Formula	System	Method	Remark	Kinetic energy of the departing fragment along the normal (at 5.82 fs) [eV]	Kinetic energy of the departing fragment along the normal (at 12.01 fs) [eV]	Kinetic energy of the departing fragment along the normal (at 17.57 fs) [eV]	Kinetic energy of the departing fragment along the normal (at 24.92 fs) [eV]	Kinetic energy of the departing fragment along the normal (at 33.44 fs) [eV]	Kinetic energy of the departing fragment along the normal (at 44.22 fs) [eV]
amorphous Al2O3 bearing F, in a rearranged configuration	recoil ejection of AlF from the surface, kick along the outward normal to the group AlF as a whole with ligands that it shared with its neighbours, which has 4 Al-O, 1 Al-F and 1 F-Al bonds to the surface and whose Al lies 2.99 Å below the highest atom, 1.11 nm² cell at 0 K, one trajectory after a recoil of 21.05 eV, the departing fragment being the kicked atoms with any ligands that hung on them, less any that have broken away	r2SCAN molecular dynamics	a learned potential made the glass	19.22	16.03	13.31	10.16	7.18	4.49